At the HSE06 level, Ti3Bi (100) (#140) (t_film = 10.7 Å) shows a density of states within about 0.2 eV of the Fermi energy of 0.861 states/eV per atom.
According to TM, Pd2NiSn4 (R-3m) has a density of states within about 0.2 eV of the Fermi energy of 0.371 states/eV per atom.
At the BEEF-vdW level, Th2Pd2In (100) (#127) (t_film = 15.6 Å) shows a density of states within about 0.2 eV of the Fermi energy of 0.881 states/eV per atom.
According to PBEsol, the (001) surface of SrIrSi (P213) (9.7 Å film) has a density of states within about 0.2 eV of the Fermi energy of 0.396 states/eV per atom.
According to TM, MgYRh (001) (#62) (t_film = 12.7 Å) has a density of states within about 0.2 eV of the Fermi energy of 0.542 states/eV per atom.
According to HSE06, Zr3Se2 (100) (#139) (t_film = 7.3 Å) has a density of states within about 0.2 eV of the Fermi energy of 0.766 states/eV per atom.
According to LDA, WCr4 (110) (#87) (t_film = 9.2 Å) has a density of states within about 0.2 eV of the Fermi energy of 0.833 states/eV per atom.
According to PBEsol, a (001) slab of scandium monoarsenide (t ≈ 14 Å, outermost Sc atoms replaced with Lu) has a density of states within about 0.2 eV of the Fermi energy of 0.138 states/eV per atom.
According to SG4, TaRu5 (10-10) (#189) (t_film = 16.4 Å) has a density of states within about 0.2 eV of the Fermi energy of 1.071 states/eV per atom.
At the LDA level, the (101) surface of AuCu (I41/amd) (10.3 Å film) shows a density of states within about 0.2 eV of the Fermi energy of 0.310 states/eV per atom.
According to HSE06, MnFe2Ge (#225) has a density of states within about 0.2 eV of the Fermi energy of 0.702 states/eV per atom, a spin polarization ratio near the Fermi energy of -58.71 % and a largest local magnetic moment (spin contribution) of 3.049 Bohr magnetons.
According to vdW-DF3-opt2, Pt8Ge (I4/mmm) has a density of states within about 0.2 eV of the Fermi energy of 1.040 states/eV per atom.
At the vdW-DF3-opt2 level, a (010) slab of Hf2S3 (t ≈ 11 Å, outermost S atoms replaced with O) shows a density of states within about 0.2 eV of the Fermi energy of 0.428 states/eV per atom.
At the PBEsol level, La2Pd2Ge (101) (#127) (t_film = 10.6 Å) shows a density of states within about 0.2 eV of the Fermi energy of 0.577 states/eV per atom.
According to HSE12s, TiTa2Mo6 (10-10) (#162) (t_film = 13.3 Å) has a density of states within about 0.2 eV of the Fermi energy of 0.633 states/eV per atom.
According to HSE06, IrRh2In4 (#166) has a density of states within about 0.2 eV of the Fermi energy of 0.412 states/eV per atom.
According to TM, PdCu3 (#139) has a density of states within about 0.2 eV of the Fermi energy of 0.335 states/eV per atom and a mean Fermi velocity ⟨vF⟩ of 7.810 10⁵ m/s.
At the rVV10 level, Ni5AsTe2 (#139) shows a density of states within about 0.2 eV of the Fermi energy of 0.810 states/eV per atom, a VRH shear modulus G of 19.01 GPa, a Hill-averaged Young's modulus of 49.93 GPa, a C11 of 100.7 GPa, a C12 of -10.73 GPa and a C13 of 40.23 GPa.
According to HSE06, Sc2Zr3Ni2 (#12) has a density of states within about 0.2 eV of the Fermi energy of 0.700 states/eV per atom.
At the r2SCAN level, La6GaSb2 (#189) shows a density of states within about 0.2 eV of the Fermi energy of 1.171 states/eV per atom.
According to HSE06, Pd3Au4 (#71) has a density of states within about 0.2 eV of the Fermi energy of 0.237 states/eV per atom.
At the PBEsol level, Hf3N2 (10-11) (#167) (t_film = 9.1 Å) shows a density of states within about 0.2 eV of the Fermi energy of 0.541 states/eV per atom.
At the TASK level, MnNiSTe (#160) (remark: doubtful) shows a density of states within about 0.2 eV of the Fermi energy of 0.371 states/eV per atom, a mean Fermi velocity ⟨vF⟩ of 4.773 10⁵ m/s, a spin polarization ratio near the Fermi energy of 22.81 % and a largest local magnetic moment (spin contribution) of 4.315 Bohr magnetons.
According to optPBE-vdW, NiAgCu2In2 (11-20) (#156) (t_film = 6.6 Å) (remark: doubtful) has a density of states within about 0.2 eV of the Fermi energy of 0.454 states/eV per atom.
At the PBEsol level, a (100) film of ScZr2Co (about 9 Å thick (on the ordered crystal's own axes), with Ni for the outermost Co) shows a density of states within about 0.2 eV of the Fermi energy of 1.345 states/eV per atom.
According to r2SCAN+D3(BJ), a sheet of ZrNbTe4 (C2/m) (2 layers) has a density of states within about 0.2 eV of the Fermi energy of 0.545 states/eV per atom.
At the vdW-DF-cx level, TiNbPdZn (#99) shows a density of states within about 0.2 eV of the Fermi energy of 0.885 states/eV per atom and a mean Fermi velocity ⟨vF⟩ of 2.430 10⁵ m/s.
At the r2SCAN level, Au8Al (#12) shows a density of states within about 0.2 eV of the Fermi energy of 0.273 states/eV per atom.
At the HSE06 level, Sc2Ge (001) (#129) (t_film = 22.3 Å) shows a density of states within about 0.2 eV of the Fermi energy of 0.294 states/eV per atom.
At the HSE06 level, BaSrPdGa (11-20) (#160) (t_film = 6.7 Å) shows a density of states within about 0.2 eV of the Fermi energy of 0.619 states/eV per atom.
At the PBEsol level, a (001) slab of TiPtAu (around 8 Å in thickness, indices relative to the ordered structure's axes, outermost Au exchanged for Ag) shows a density of states within about 0.2 eV of the Fermi energy of 0.979 states/eV per atom.
At the r2SCAN level, Y3Rh2Ag (110) (#123) (t_film = 9.6 Å) shows a density of states within about 0.2 eV of the Fermi energy of 0.600 states/eV per atom.